DFT results

La2Pd3Ga9 (C2/c); r2SCAN; plasma energy ħω_p 2.84 eV; square root of the mean-square Fermi velocity 3.88 ×10⁵ m/s; λ × ρ0 25.5 ×10⁻¹⁶ Ω m²; lowest Drude plasma frequency 2.68 eV; maximum plasma energy ħω_p 3.03 eV; resistivity scaling figure of merit ρλ for the best axis 23.2 ×10⁻¹⁶ Ω m²